{"formula": "m-ZrO2", "case": "Y_Zr-Cl_O complex, charge -1, spin 1/2, on the O site with 3 Zr at a mean 2.09 Å, about C1 symmetry, nucleus: Zr with 7 O at 2.06 to 2.29 Å, 5.56 Å from the atom with the most spin", "xc": "hybrid DFT (HSE06)", "remark": "hardly checked against measurements for such a metal; the orbital term is left out, and may be large; the isotropic part lacks core polarization", "b(⁹¹Zr) (axial hf coupling, A∥ = a + 2b) [MHz]": 0.31}
{"formula": "ordered Hf0.5Zr0.5O2", "sg": "Pc", "case": "Cr_Hf, polar orthorhombic phase, Hf and Zr in alternate (001) planes, charge 0, spin 1, about C1 symmetry, nucleus: Zr with 7 O at 2.04 to 2.33 Å, 3.34 Å from the atom with the most spin", "xc": "r2SCAN on HSE06 geometries", "remark": "hardly checked against measurements for such a metal; the isotropic part lacks core polarization; in a test radical the isotropic part was over 25% off the all-electron value", "b(⁹¹Zr) (axial hf coupling, A∥ = a + 2b) [MHz]": -0.51}